DFT results

- clean h-La2O3(0001) surface, C atom (bonded to 2 O and C, and to O and La of the surface) of intact adsorbed acetic acid, coverage 0.83 per nm²: r2SCAN ΔSCF on r2SCAN+rVV10 geometries (remark: not checked against measurements; at best metastable, as a reacted form is lower; a little less sure, as it converged slowly) BE(C 1s) − BE(C 1s, C bonded to 2 O and C in AcOH gas) -2.11 eV, C 1s BE shift due to final-state effects (ref. C bound to 2 O and C in AcOH vapour) -2.07 eV